When ordered SrSe0.25Te0.75 (Cmmm) is calculated with PBEsol+D3, the theoretical smallest direct gap is 1.687 eV. We ran HSE06 on cubic CaSiO3 perovskite (-2.25% (001) biaxial strain) and found that its theoretical smallest direct gap is 7.280 eV, its energy relative to the unstrained cell is 13.12 meV/atom and its mean in-plane stress, positive in tension is -10.39 GPa.